Simulation summary

Task: estimate the r²SCAN result for GaAlAsSb (space group Pmm2) (-1.6% biaxial strain in the (001) plane).
Answer: maximum distance from Sb to its first-shell neighbors 2.624 Å and ε$_{zz}$ (z normal to the (001) plane) 1.408 %

Q: What does r²SCAN give for monoclinic As3 Be1 Cd1 Sb1 Sn2 (space group #8) (-1.2% biaxial strain in the (001) plane)?
A: The maximum distance from Sb to its first-shell neighbors is 2.442 Å and the ε$_{zz}$ (z normal to the (001) plane) is 1.247 %.

Q: What does r²SCAN give for AgSbS (space group C2/m) (at 1.5 GPa)?
A: The maximum distance from Sb to its first-shell neighbors is 2.499 Å and the ΔV/V is -5.429 %.

Q: What does r²SCAN give for orthorhombic As1 B1 Ga1 Sb1 (space group #25) (at 6 GPa)?
A: The maximum distance from Sb to its first-shell neighbors is 2.513 Å and the ΔV/V is -6.223 %.

Task: estimate the HSE06+D3 result for orthorhombic antimony selenide (space group #62).
Answer: maximum distance from Sb to its first-shell neighbors 2.972 Å

Q: What does r²SCAN give for orthorhombic Al4 As3 Sb1 (space group #25) (at 4.5 GPa)?
A: The maximum distance from Sb to its first-shell neighbors is 2.592 Å and the ΔV/V is -5.538 %.

Q: What does r²SCAN give for AlGa2P2Sb (space group Cm) (-1% biaxial strain in the (100) plane)?
A: The maximum distance from Sb to its first-shell neighbors is 2.648 Å.

Q: What does PBEsol give for monoclinic Al4 N2 P1 Sb1 (space group #6) (+1% uniaxial strain along [001])?
A: The maximum distance from Sb to its first-shell neighbors is 2.642 Å and the avg. transverse strain ε$_{T}$ is -0.291 %.

Q: What does r²SCAN give for orthorhombic As1 B4 P1 Sb2 (space group #38) (+1.5% biaxial strain in the (010) plane)?
A: The maximum distance from Sb to its first-shell neighbors is 2.266 Å and the ε$_{zz}$ (z normal to the (010) plane) is -0.389 %.

Task: estimate the r²SCAN result for monoclinic As1 In6 P4 Sb1 (space group #8) (+3% biaxial strain in the (010) plane).
Answer: maximum distance from Sb to its first-shell neighbors 2.828 Å and ε$_{zz}$ (z normal to the (010) plane) -1.793 %

Q: What does HSE06 give for orthorhombic As1 Ca1 Cd1 Sb1 Sr1 (space group #36) (+1% uniaxial strain along [100])?
A: The maximum distance from Sb to its first-shell neighbors is 3.404 Å and the avg. transverse strain ε$_{T}$ is -0.328 %.

Task: estimate the r²SCAN result for monoclinic Ag1 Au1 Ba2 Sb2 (space group #7) (-0.5% uniaxial strain along [100]).
Answer: maximum distance from Sb to its first-shell neighbors 2.784 Å and avg. transverse strain ε$_{T}$ 0.140 %